When Cu2Al (space group P-3m1) is calculated with DFT (r2SCAN), the bare intraband plasma frequency ħω_p is 8.13 eV, the minimum Drude plasma frequency over polarization directions is 7.52 eV, the first (lowest) plasmon energy is 15.98 eV, the plasmonic quality factor −ε1/ε2 at 633 nm is 0.01, the solar absorptance of an opaque sample is 29 % and the visible light transmittance of a 10 nm film is 29 %.
We ran r²SCAN+rVV10 on Ti₂CBi (space group Pmmn) and found that its bare intraband plasma frequency ħω_p is 3.34 eV, its minimum Drude plasma frequency over polarization directions is 1.48 eV, its first (lowest) plasmon energy is 15.62 eV, its solar absorptance of an opaque sample is 48 %, its visible light transmittance of a 10 nm film is 26 % and its spectral extent of optical hyperbolicity is 0.10 eV.